First-principles data

With HSE06 ΔSCF on r2SCAN+rVV10 geometries, we obtain for a C atom (in C8H25N4Sn; bonded to 3 H and N; 1.8 Å above the adsorbate-free surface's top heavy atom; one of 2 alike) of reacted Sn(NMe2)4 (turned into C8H25N4Sn (with H from the slab, on Hf and N)) on aminated monoclinic HfO2(001), with 3.8 bridging NH2 and 3.8 bridging OH per nm² (coverage 0.95 per nm²) (remark: not checked against measurements; the surface is metastable, as it has a lower form; other products may be lower) a core-level C 1s binding-energy shift (relative to C bonded to 3 H and N in gaseous Sn(NMe2)4) of -0.50 eV.
Calculations on a C atom (in C2H7GaNO; bonded to 3 H and N; one of 2 alike) of the adsorbed product of the step O-Ga(NMe2)2* + H2O → O-Ga(NMe2)(OH)* + HNMe2 (earlier: Ga(NMe2)3 monomer binds at O-H and loses NMe2 as HNMe2) on hydroxyl-covered wurtzite-type ZnO(0001) bearing 5.6 bridge-bonded OH groups per square nanometer (coverage 0.92 × 10¹⁴ cm⁻²) with r2SCAN ΔSCF on r2SCAN+rVV10 geometries (remark: not checked against measurements; the slab has an unscreened polarization field; the product may have lower forms) yield a core-level C 1s binding-energy shift (relative to C bonded to 3 H and N in gaseous Ga(NMe2)3) of -2.21 eV, an initial-state part of the C 1s shift (relative to C bonded to 3 H and N in gaseous Ga(NMe2)3) of -0.93 eV and a final-state (screening) part of the C 1s shift (relative to C bonded to 3 H and N in gaseous Ga(NMe2)3) of -1.28 eV.
Calculations on a C atom (in C12H33HfN4; bonded to 3 H and N; C-N 1.45 Å; one of 3 alike) of reacted Hf(NEtMe)4 (turned into C12H33HfN4 (with H from the slab, on O)) on β-Si$_3$N$_4$(0001) termination carrying 6.0 OH + 6.0 NH per nm² (coverage 0.67 × 10¹⁴ cm⁻²) with PBEsol ΔSCF on r2SCAN+rVV10 geometries (remark: not checked against measurements; the surface is metastable, as it has a lower form; other products may be lower) yield a core-level C 1s binding-energy shift (relative to C bonded to 3 H and N in gaseous Hf(NEtMe)4, a mean over 4 such atoms) of 0.12 eV.
With r2SCAN ΔSCF on HSE06 geometries, we obtain for a C atom (bonded to 4 Si at 1.94 to 1.96 Å; 1.2 Å from the defect's centre; 0.6 Å into the 4H-SiC from the interface at the C face (000-1) of 4H-SiC) at an O vacancy (charge 0; 0.6 Å into the amorphous SiO2 from the interface at the C face (000-1) of 4H-SiC) in a stack of nitrided SiO$_2$ on the (0001) and (000-1) faces of 4H-SiC (remark: atoms' shifts narrowly missed their lab check; one small model of the interface; a lower structure may be missing) a core-level C 1s binding-energy shift (relative to the same atom without the defect) of -1.29 eV.
With PBEsol ΔSCF on r2SCAN+rVV10 geometries, we obtain for a C atom (in C4H12N2Zr; bonded to 3 H and N; one of 4 alike) of the adsorbed product of the step O-H* + O-Zr(NMe2)3* → (O)2Zr(NMe2)2* + HNMe2 (earlier: Zr(NMe2)4 binds at O-H and loses NMe2 as HNMe2) on amorphous SiO$_2$ with a surface OH density of 4.1 nm⁻² (coverage 0.69 × 10¹⁴ cm⁻²) (remark: not checked against measurements; one small patch, and a learned potential made the glass; the surface is metastable, as it has a lower form; the product may have lower forms) a core-level C 1s binding-energy shift (relative to C bonded to 3 H and N in gaseous Zr(NMe2)4, a mean over 8 such atoms) of 0.26 eV.
With PBEsol ΔSCF on r2SCAN+rVV10 geometries, we obtain for a C atom (in C2H5S; bonded to 3 H and C) of reacted EtSH (split into C2H5S (on Si) and H (on Si)) on clean Si(111) 2×2, adatom/rest-atom reconstructed (coverage 0.65 × 10¹⁴ cm⁻²) (remark: not checked against measurements; the real surface's full reconstruction is left out; other products may be lower) a core-level C 1s binding-energy shift (relative to C bonded to 3 H and C in gaseous EtSH) of -1.47 eV.
Calculations on a C atom (bonded to 3 H and In, and to Zr of the surface) of intact adsorbed InMe3 on bare monoclinic ZrO2(-111) (coverage 0.75 per nm²) with r2SCAN ΔSCF on r2SCAN+rVV10 geometries (remark: not checked against measurements) yield a core-level C 1s binding-energy shift (relative to C bonded to 3 H and In in gaseous InMe3) of -0.97 eV, an initial-state part of the C 1s shift (relative to C bonded to 3 H and In in gaseous InMe3) of 0.29 eV and a final-state (screening) part of the C 1s shift (relative to C bonded to 3 H and In in gaseous InMe3) of -1.26 eV.
Calculations on a C atom (in C2H6In; bonded to 3 H and In; one of 2 alike) of the adsorbed product of the step InMe3 → InMe2* + Me* on bare Cu(111) (coverage 1.14 per nm²) with RPBE ΔSCF on r2SCAN+rVV10 geometries (remark: not checked against measurements; the product may have lower forms) yield a core-level C 1s binding-energy shift (relative to C bonded to 3 H and In in gaseous InMe3, after adding the adsorbate-free surface's work function) of -1.57 eV.
With HSE06 ΔSCF on r2SCAN+rVV10 geometries, we obtain for a C atom (in C3H8N; bonded to 3 H and N) of reacted Hf(NEtMe)4 (split into C9H24HfN3 (on Al and N) and C3H8N (on Al)) on bare AlN (10-10) substrate (coverage 0.59 × 10¹⁴ cm⁻²) (remark: not checked against measurements; other products may be lower) a core-level C 1s binding-energy shift (relative to C bonded to 3 H and N in gaseous Hf(NEtMe)4, a mean over 4 such atoms) of -0.50 eV.
With HSE06 ΔSCF on r2SCAN+rVV10 geometries, we obtain for a C atom (in C9H17HfN2; bonded to H, 2 C and Hf; one of 5 alike) of reacted HfCp(NMe2)3 (split into C9H17HfN2 (on Ge) and C2H6N (on Si)) on clean Si$_{0.5}$Ge$_{0.5}$(100)-p(2×2) with buckled dimers (coverage 0.82 × 10¹⁴ cm⁻²) (remark: not checked against measurements; one random arrangement of the alloy; other products may be lower) a core-level C 1s binding-energy shift (relative to C bonded to H, 2 C and Hf in gaseous HfCp(NMe2)3) of -0.15 eV.
Calculations on a C atom (in CH3; bonded to 3 H, and to Ga of the surface) of reacted AlMe2(OiPr) (split into C4H10AlO (on Ga and O) and CH3 (on Ga)) on bare (010) face of beta-Ga$_2$O$_3$ (coverage 0.73 × 10¹⁴ cm⁻²) with PBEsol ΔSCF on r2SCAN+rVV10 geometries (remark: not checked against measurements; the surface is metastable, as it has a lower form; other products may be lower) yield a core-level C 1s binding-energy shift (relative to C bonded to 3 H and Al in gaseous AlMe2(OiPr)) of -0.11 eV.
With PBEsol ΔSCF on r2SCAN+rVV10 geometries, we obtain for a C atom (bonded to 3 H and B; C-B 1.61 Å) of intact adsorbed BMe3 on bare, unpassivated (0001) surface of the α polymorph of Al$_2$O$_3$ (coverage 0.73 × 10¹⁴ cm⁻²) (remark: not checked against measurements) a core-level C 1s binding-energy shift (relative to C bonded to 3 H and B in gaseous BMe3) of -0.72 eV.
With r2SCAN ΔSCF on r2SCAN+rVV10 geometries, we obtain for a C atom (bonded to H, N and 2 C; one of 2 alike) of intact adsorbed SiH3(NiPr2) on bare anatase TiO2(101) (coverage 0.86 per nm²) (remark: not checked against measurements) a core-level C 1s binding-energy shift (relative to C bonded to H, N and 2 C in gaseous SiH3(NiPr2)) of -0.27 eV, an initial-state part of the C 1s shift (relative to C bonded to H, N and 2 C in gaseous SiH3(NiPr2)) of 0.61 eV and a final-state (screening) part of the C 1s shift (relative to C bonded to H, N and 2 C in gaseous SiH3(NiPr2)) of -0.88 eV.
Calculations on a C atom (bonded to 3 H and C; one of 6 alike) of intact adsorbed SiH2(NHtBu)2 on clean (110) surface of molybdenum (coverage 0.65 × 10¹⁴ cm⁻²) with r2SCAN ΔSCF on r2SCAN+rVV10 geometries (remark: not checked against measurements; at best metastable, as a reacted form is lower) yield a core-level C 1s binding-energy shift (relative to C bonded to 3 H and C in gaseous SiH2(NHtBu)2, after adding the adsorbate-free surface's work function) of -0.87 eV, an initial-state part of the C 1s shift (relative to C bonded to 3 H and C in gaseous SiH2(NHtBu)2, after adding the adsorbate-free surface's work function) of 1.46 eV and a final-state (screening) part of the C 1s shift (relative to C bonded to 3 H and C in gaseous SiH2(NHtBu)2, after adding the adsorbate-free surface's work function) of -2.33 eV.
Calculations on a C atom (in C3H8N; bonded to 3 H and N) of the adsorbed product of the step Hf(NEtMe)4 → Hf(NEtMe)3* + NEtMe* on bare TiN (100) substrate (coverage 0.86 × 10¹⁴ cm⁻²) with r2SCAN ΔSCF on r2SCAN+rVV10 geometries (remark: not checked against measurements; the product may have lower forms; the hole is probably overscreened in this small cell) yield a core-level C 1s binding-energy shift (relative to C bonded to 3 H and N in gaseous Hf(NEtMe)4, a mean over 4 such atoms, after adding the adsorbate-free surface's work function) of -1.83 eV and a final-state (screening) part of the C 1s shift (relative to C bonded to 3 H and N in gaseous Hf(NEtMe)4, a mean over 4 such atoms, after adding the adsorbate-free surface's work function) of -1.81 eV.
Calculations on a boron–boron defect pair (B$_{C}$–B$_{C}$) in 4H-SiC (P6$_3$mc, No. 186) (4H polytype, charge 0, on the C site with 4 Si at 1.89 Å, atom: C with 4 Si at 1.89 to 1.91 Å, 3.2 Å from the defect) with PBEsol ΔSCF on r2SCAN geometries (remark: such values missed their lab check) yield a core-level C 1s binding-energy shift (relative to the same site in the perfect crystal) of 0.11 eV and a core-level C 1s binding-energy shift (relative to the mean over C's sites in the perfect crystal) of 0.14 eV.
Calculations on a C atom (in C4H9S; bonded to 3 H and C) of reacted BuSH (split into C4H9S (on Si) and H (on Si)) on pristine (010) facet of Pnma NiSi (smallest lattice constant b) (coverage 0.89 × 10¹⁴ cm⁻²) with r2SCAN ΔSCF on r2SCAN+rVV10 geometries (remark: not checked against measurements; the thin slab distorts; the surface is metastable, as it has a lower form; other products may be lower; the hole is probably overscreened in this small cell) yield a core-level C 1s binding-energy shift (relative to C bonded to 3 H and C in gaseous BuSH, after adding the adsorbate-free surface's work function) of -0.86 eV and a final-state (screening) part of the C 1s shift (relative to C bonded to 3 H and C in gaseous BuSH, after adding the adsorbate-free surface's work function) of -1.27 eV.
Calculations on a C atom (in C12H10Co2O6; bonded to 2 C and 2 Co) of reacted dicobalt hexacarbonyl tert-butylacetylene (rearranged) on clean (111) surface of aluminum (coverage 0.91 × 10¹⁴ cm⁻²) with r2SCAN ΔSCF on r2SCAN+rVV10 geometries (remark: not checked against measurements; other products may be lower; a charge-transfer final state, so the main line may lie higher) yield a core-level C 1s binding-energy shift (relative to C bonded to 2 C and 2 Co in gaseous CCTBA, after adding the adsorbate-free surface's work function) of -2.15 eV and a final-state (screening) part of the C 1s shift (relative to C bonded to 2 C and 2 Co in gaseous CCTBA, after adding the adsorbate-free surface's work function) of -1.88 eV.
Calculations on a C atom (bonded to 3 H and N; C-N 1.44 Å; one of 2 alike) of intact adsorbed Ti(NMe2)4 on bare RuAl (110) substrate (coverage 1.00 × 10¹⁴ cm⁻²) with PBEsol ΔSCF on r2SCAN+rVV10 geometries (remark: not checked against measurements) yield a core-level C 1s binding-energy shift (relative to C bonded to 3 H and N in gaseous Ti(NMe2)4, a mean over 8 such atoms, after adding the adsorbate-free surface's work function) of -0.60 eV.
Calculations on a C atom (bonded to H and C, and to 2 Ir of the surface) of intact adsorbed C2H2 on (111) surface of iridium with 25% of its fcc hollows occupied by oxygen in a 2×2 superstructure (coverage 0.98 × 10¹⁴ cm⁻²) with PBEsol ΔSCF on r2SCAN+rVV10 geometries (remark: not checked against measurements; a bond of the surface opens) yield a core-level C 1s binding-energy shift (relative to C bonded to H and C in gaseous C2H2, after adding the adsorbate-free surface's work function) of -2.14 eV.
With PBEsol ΔSCF on r2SCAN+rVV10 geometries, we obtain for a C atom (in C2H3O2; bonded to 3 H and C) of reacted acetic acid (split into C2H3O2 (on La) and H (on O)) on hydroxylated hexagonal La$_2$O$_3$(0001) (10.0 OH/nm²) (coverage 0.83 × 10¹⁴ cm⁻²) (remark: not checked against measurements; one of several forms of this termination; the surface is metastable, as it has a lower form; other products may be lower; a little less sure, as it converged slowly) a core-level C 1s binding-energy shift (relative to C bonded to 3 H and C in gaseous AcOH) of -2.18 eV.
With RPBE ΔSCF on r2SCAN+rVV10 geometries, we obtain for a C atom (in C2H5N; bonded to 2 H and N, and to 2 Co of the surface) of the adsorbed product of the step NMe2* → MeN=CH2* + H* (earlier: NMe2 is adsorbed alone) on clean (0001) surface of cobalt (coverage 1.19 × 10¹⁴ cm⁻²) (remark: not checked against measurements; the product may have lower forms) a core-level C 1s binding-energy shift (relative to C bonded to 3 H and N in gaseous HNMe2, after adding the adsorbate-free surface's work function) of -1.68 eV.
Calculations on a C atom (in C5H5Mg; bonded to H, 2 C and Mg; one of 5 alike) of the adsorbed product of the step MgCp2 → Mg(C5H5)* + C5H5* on clean (100) surface of germanium with p(2×2) ordering of buckled dimers (coverage 0.78 × 10¹⁴ cm⁻²) with r2SCAN ΔSCF on r2SCAN+rVV10 geometries (remark: not checked against measurements; the product may have lower forms) yield a core-level C 1s binding-energy shift (relative to C bonded to H, 2 C and Mg in gaseous MgCp2) of -0.97 eV, an initial-state part of the C 1s shift (relative to C bonded to H, 2 C and Mg in gaseous MgCp2) of 0.41 eV and a final-state (screening) part of the C 1s shift (relative to C bonded to H, 2 C and Mg in gaseous MgCp2) of -1.38 eV.
With r2SCAN ΔSCF on r2SCAN+rVV10 geometries, we obtain for a C atom (bonded to 3 H and N; C-N 1.46 Å) of intact adsorbed SiH2(NMe2)2 on (2×2)-O/Ru(0001) (0.25 ML, hcp hollow) (coverage 0.99 × 10¹⁴ cm⁻²) (remark: not checked against measurements; at best metastable, as a reacted form is lower; a bond of the surface opens) a core-level C 1s binding-energy shift (relative to C bonded to 3 H and N in gaseous SiH2(NMe2)2, after adding the adsorbate-free surface's work function) of -0.93 eV, an initial-state part of the C 1s shift (relative to C bonded to 3 H and N in gaseous SiH2(NMe2)2, after adding the adsorbate-free surface's work function) of 1.67 eV and a final-state (screening) part of the C 1s shift (relative to C bonded to 3 H and N in gaseous SiH2(NMe2)2, after adding the adsorbate-free surface's work function) of -2.60 eV.